Calculated properties

copper [Fm$\bar{3}$m, cubic], molybdenum on a copper site at a coherent twin boundary (CTB) on (111)
functional: r²SCAN
remark: not checked against measurements
E$_{seg}$ at the site nearest the fault plane, negative for binding: 0.076 eV
ΔE$_{seg}$ (most favorable site near the fault, negative = segregation favored): -0.010 eV

Ge [Fd-3m], interstitial Au at the intrinsic stacking fault on (111), charge +1
functional: PBEsol on rescaled r²SCAN geometries (VASP)
remark: not checked against measurements; the reference site may not be converged
defect–fault interaction energy at the energetically preferred fault site, negative if attractive: -0.248 eV

osmium [P6$_3$/mmc, hexagonal], S substituting for Os at the I2 intrinsic stacking fault on (0001)
functional: RPBE on r²SCAN geometries
remark: not checked against measurements; the reference site may not be converged; a lower structure may be missing
E$_{seg}$ at the site nearest the fault plane, negative for binding: -0.533 eV

boron nitride [F$\bar{4}$3m, cubic], indium on a boron site at a coherent twin boundary (CTB) on (111), rotation-type twin, total supercell charge 0
functional: HSE06 on r²SCAN geometries
remark: not checked against measurements
E$_{seg}$ at the site nearest the fault plane, negative for binding: -0.227 eV
ΔE$_{seg}$ (most favorable site near the fault, negative = segregation favored): -0.316 eV

silicon carbide [F$\bar{4}$3m, cubic], substitutional Al on the Si site at the (111) intrinsic stacking fault, net charge -1 e
functional: r²SCAN (VASP)
remark: not checked against measurements; uncertain by about 0.01 eV from the potential step across the fault
dopant segregation energy at the site closest to the fault plane, taken from the side of the polar fault with the lower dopant energy, negative values meaning segregation is favored: 0.040 eV
minimum segregation energy over sites near the planar fault, for the side of the polar fault on which the defect has the lower energy, negative if bound to the fault: -0.029 eV

gallium phosphide [F$\bar{4}$3m, cubic], substitutional Zn on the Ga site at the (111) intrinsic stacking fault, net charge -1 e
functional: PBEsol on rescaled r²SCAN geometries (VASP)
remark: not checked against measurements; uncertain by about 0.005 eV from the potential step across the fault
dopant segregation energy at the site closest to the fault plane, taken from the side of the polar fault with the lower dopant energy, negative values meaning segregation is favored: 0.015 eV
minimum segregation energy over sites near the planar fault, for the side of the polar fault on which the defect has the lower energy, negative if bound to the fault: 0.007 eV

ruthenium aluminide [Pm$\bar{3}$m, cubic], nickel on an aluminum site at an antiphase domain boundary lying on (112), 1/2[11$\bar{1}$] translation, with the structure then moved off ideal parallel to the fault plane
functional: PBEsol on r²SCAN geometries
remark: not checked against measurements
E$_{seg}$ at the site nearest the fault plane, negative for binding: -0.752 eV

aluminum arsenide [F$\bar{4}$3m, cubic], substitutional O on the As site at the (111) intrinsic stacking fault, net charge +1 e
functional: HSE06 on r²SCAN geometries
remark: not checked against measurements
dopant segregation energy at the site closest to the fault plane, taken from the side of the polar fault with the lower dopant energy, negative values meaning segregation is favored: -0.019 eV
minimum segregation energy over sites near the planar fault, for the side of the polar fault on which the defect has the lower energy, negative if bound to the fault: -0.050 eV

gallium antimonide [F$\bar{4}$3m, cubic], He_i at a (110) anti-phase boundary (APB), net charge 0 e
functional: PBEsol on rescaled r²SCAN geometries (VASP)
remark: not checked against measurements
defect–fault interaction energy at the energetically preferred fault site, negative if attractive: 0.031 eV
ΔE$_{seg}$ (most favorable site near the fault, negative = segregation favored): -0.004 eV

indium arsenide [F$\bar{4}$3m, cubic], substitutional O on the As site at the (111) intrinsic stacking fault, net charge +1 e
functional: r²SCAN (VASP)
remark: not checked against measurements; uncertain by about 0.005 eV from the potential step across the fault
dopant segregation energy at the site closest to the fault plane, taken from the side of the polar fault with the lower dopant energy, negative values meaning segregation is favored: -0.001 eV
minimum segregation energy over sites near the planar fault, for the side of the polar fault on which the defect has the lower energy, negative if bound to the fault: -0.013 eV

platinum [Fm$\bar{3}$m, cubic], Cu substituting for Pt at the unstable stacking fault for 1/6[11$\bar{2}$] slip on (111)
functional: RPBE on r²SCAN geometries
remark: not checked against measurements
E$_{seg}$ at the site nearest the fault plane, negative for binding: 0.039 eV
ΔE$_{seg}$ (most favorable site near the fault, negative = segregation favored): -0.015 eV

single Cl-for-Si substitution in the terminating Co/Si plane of CoSi(100), Cl does not stay on-site when relaxed
functional: RPBE on rescaled rev-vdW-DF2 geometries
remark: the same calculation in rev-vdW-DF2 missed its lab check on pure metals; reference state: run without spin, though it may be magnetic
segregation energy E$_{seg}$ with respect to the same type of site at a depth of 4.4 Å (negative if this site is favoured): -4.61 eV